| compound | symmetry | case | functional | remark | result |
|---|---|---|---|---|---|
| α-cristobalite SiO2(101) with 4.9 single silanols per nm² | - | C atom (in C2H5OSb; bonded to 2 H, O and C) of the adsorbed product of the step O-Sb(OEt)2* + H → O-Sb(OEt)* + EtOH (earlier: Sb(OEt)3 binds at O-H and loses OEt as EtOH), coverage 0.61 per nm² | HSE06 ΔSCF on r2SCAN+rVV10 geometries | not checked against measurements; the product may have lower forms; less sure, as electrons probably drifted into a level that the hole pulls down | core-level C 1s binding-energy shift (relative to C bonded to 2 H, O and C in gaseous Sb(OEt)3) -0.37 eV |
| Ru | P63/mmc | ordered alloy with Li on 1 of 16 Ru sites, neutral Ru15Li cell of symmetry P-6m2, in tension along [0001], other stresses relaxed | r²SCAN | run without spin, though a magnetic state lies lower at the highest stress | strain energy (at 15% tensile strain) 271.2 meV/atom; strain energy (at 17.5% tensile strain) 332.3 meV/atom; strain energy (at 20% tensile strain) 391.4 meV/atom |
| a Si dangling bond (backed by three C) near the interface of Al2O3 on 4H-SiC(0001) | - | 0.8 Å into the 4H-SiC from interface 1, the Si face, (0001), of 4H-SiC against Al2O3, total charge 0, reaction: Si• + HCl → Si-Cl + H | r²SCAN | one path at one site in one model; the start was held apart, and is no minimum; the path dips below its end; not checked against measurements | reaction energy (final less initial state) -0.76 eV |
| decomposition of SiH3CH3* to SiH2CH3* + H* over silicon-terminated tetragonal MoSi2(112) with preadsorbed bromine (6.5 atoms/nm²) | - | simulation cell of 1.24 nm² in the surface plane | optB88-vdW//rev-vdW-DF2 | the same calculation in rev-vdW-DF2 missed its lab check on clean surfaces' barriers; the surface itself rearranges; the layer has a lower arrangement that the search missed; the layer rearranges into a higher form than its reference, and a lower one may exist | activation barrier from the adsorbed reactant 1.30 eV |
| amorphous In-Zn oxide (In:Zn = 1:3) | - | O atom (bonded to 1 In and 3 Zn at 1.98 to 2.20 Å) (the lower in coupling of 2 such), defect-free, quenched sample 7 | HSE06 on r2SCAN geometries | such values missed their lab check; a learned potential made the glass | quadrupole coupling C_Q of ¹⁷O -1.83 MHz |
| unpassivated GaN(10-10) surface | - | etch step *NH + HCl(g) → Cl (on 1 Ga) + *NH-H (HCl splitting its H-Cl bond; once the site has reacted with 1 HCl), periodic slab with a lateral area of 0.99 nm² | HSE06-D3(BJ)//r2SCAN+rVV10 | - | calculated gap of the thin slab with its surface states (before the step) 2.89 eV; highest occupied level of the slab (before the step, relative to vacuum) -6.82 eV; lowest unoccupied level of the slab (before the step, relative to vacuum) -3.93 eV; calculated gap of the thin slab with its surface states (after the step, with any gaseous product gone) 2.95 eV; highest occupied level of the slab (after the step, with any gaseous product gone, relative to vacuum) -7.19 eV; lowest unoccupied level of the slab (after the step, with any gaseous product gone, relative to vacuum) -4.23 eV |
| amorphous Ga-Zn-O with Ga:Zn = 1:5 | - | O atom (bonded to 3 Ga at 1.86 to 2.11 Å), pristine structure from quench run 6 | HSE06 on r2SCAN geometries | such values missed their lab check; a learned potential made the glass | quadrupole coupling C_Q of ¹⁷O 4.06 MHz |
| amorphous InGaZnO_x (In/Ga/Zn molar ratio 4/1/1) | - | O atom (bonded to 3 In and 1 Zn at 2.07 to 2.48 Å), pristine structure from quench run 6 | HSE06 on r2SCAN geometries | such values missed their lab check; a learned potential made the glass | quadrupole coupling C_Q of ¹⁷O -3.62 MHz |